## orthorhombic ordered Hf0.5Zr0.5O2 [Cmmm, No. 65]
r2SCAN results
magnetic moment: 0.0 μB per atom

## orthorhombic S3TaTl [Pnma, No. 62]
r²SCAN+rVV10 results
magnetic moment: 0.0 μB per atom

## rhombohedral InS4ScTl2 [R-3m, No. 166]
r²SCAN+rVV10 results
magnetic moment: 0.0 μB per atom

## cubic Co3Si8 [Pm-3m, No. 221]
r2SCAN results
magnetic moment: 0.0 μB per atom

## monoclinic AlO6Pt3 [P2_1/m, No. 11]
r2SCAN results
magnetic moment: 0.0 μB per atom

## TaW2C2N [Amm2]
r2SCAN results
magnetic moment: 0.0 μB per atom

## NdLuSc2O6 [Pmc21]
r2SCAN results
remark: 4f moments left out
magnetic moment: 0.0 μB per atom

## orthorhombic AuZn2 [Pnma, No. 62]
r2SCAN results
magnetic moment: 0.0 μB per atom

## rhombohedral Bi6Sb2SeSn [R3m, No. 160]
r²SCAN+rVV10 results
magnetic moment: 0.0 μB per atom

## tetragonal B2Co2Y [I4/mmm, No. 139]
r2SCAN results
magnetic moment: 0.0 μB per atom

## orthorhombic AsCdK [Pbca, No. 61]
r2SCAN results
magnetic moment: 0.0 μB per atom

## tetragonal Ag2NbSe4Tl [I-42m, No. 121]
HSE06+D3 results
magnetic moment: 0.0 μB per atom

## BeH2 [Ibam]
HSE06+D3 results
magnetic moment: 0.0 μB per atom

## hexagonal Ag3Cu3Sn2 [P-6m2, No. 187]
r2SCAN results
magnetic moment: 0.0 μB per atom

## tetragonal Ru4Si3Zn [P4/mmm, No. 123]
r2SCAN results
magnetic moment: 0.0 μB per atom

## trigonal GaMg6Si2 [P-3m1, No. 164]
r2SCAN results
magnetic moment: 0.0 μB per atom

## triclinic CuF6Ti [P-1, No. 2]
r²SCAN+U results
magnetic moment: 0.0 μB per atom

## cubic Ga2Mg3O8Si [P4_332, No. 212]
r2SCAN results
magnetic moment: 0.0 μB per atom

## hexagonal B8ScTi2Y [P6/mmm, No. 191]
r2SCAN results
magnetic moment: 0.0 μB per atom

## tetragonal Ag2CuSbSe4 [I-42m, No. 121]
HSE06 results
magnetic moment: 0.0 μB per atom

## hexagonal NNi3Zn [P6_3/mmc, No. 194]
r2SCAN results
magnetic moment: 0.0 μB per atom

## triclinic La12O42TiV13 [P1, No. 1]
r2SCAN results
remark: the magnetic order is undecided
magnetic moment: 0.0 μB per atom

## rhombohedral AgS2Sc [R-3m, No. 166]
HSE06 results
magnetic moment: 0.0 μB per atom

## orthorhombic Ga4In2Li [Fmmm, No. 69]
r2SCAN results
magnetic moment: 0.0 μB per atom

## cubic HgZn2 [Fd-3m, No. 227]
r²SCAN+rVV10 results
magnetic moment: 0.0 μB per atom

## Rb2TiAs2 [Ibam]
r²SCAN+rVV10 results
magnetic moment: 0.0 μB per atom

## HfBi [Cmcm]
r2SCAN results
magnetic moment: 0.0 μB per atom

## monoclinic O6SiZn4 [P2_1, No. 4]
r2SCAN results
magnetic moment: 0.0 μB per atom

## orthorhombic BaCaCdSb2 [Cmc2_1, No. 36]
r²SCAN+rVV10 results
magnetic moment: 0.0 μB per atom

## tetragonal Al3CoMn2 [P4/mmm, No. 123]
r2SCAN results
magnetic moment: 0.0 μB per atom

## W2SeS3 [P-6m2]
HSE06+D3 results
magnetic moment: 0.0 μB per atom

## orthorhombic CuRbSe3Te [P2_12_12_1, No. 19]
r2SCAN results
magnetic moment: 0.0 μB per atom